Simulation summary

Compound & System & Functional & Remark & Change in the cell's outward dipole (at the transition state, from the surface before the step) [e Å] & Hirshfeld charge of the reacting Ge atom (at the transition state) [e] & Hirshfeld charge of the reacting Si atom (at the transition state) [e] & Hirshfeld charge of the reacting H atom (at the transition state) [e] \\
\hline
Si0.5Ge0.5(100)-(2×1), with one Cl on each dimer atom & etch step (*Ge)2SiCl2 + H(g) → (*Ge)SiHCl2 + *Ge• (H• breaking the Si-Ge back bond, from the Si side; once the site has reacted with 1 Cl2), at a site with one Si that starts bonded to Cl at 2.03, Cl at 2.09, Ge at 2.37 and Ge at 2.43 Å, whose 2.43 Å bond breaks, 1.22 nm² cell & r2SCAN+rVV10 & includes the strain of a crowded layer; one random arrangement of the alloy; the saddle may be that of another motion & 0.00 & 0.00 & 0.17 & -0.01 \\